With r2SCAN+rVV10, we obtain for the reaction Si-H* + Si3H8 → Si-SiH2(SiH3)* + SiH4 on hydrogen-terminated silicon (110) surface with one H atom on each topmost Si (1.25 nm² surface unit cell) a d<sub>TS</sub>(H–Si) of the bond formed in the reaction of 1.91 Å, a Si-Si separation at the saddle point (bond formed in the reaction) of 2.52 Å, a Si–H separation at the saddle point for the bond that breaks of 1.89 Å, a Si-Si separation in the transition state, bond broken in the reaction of 2.46 Å and a lower bound on the imaginary frequency of the transition state of 809 1/cm.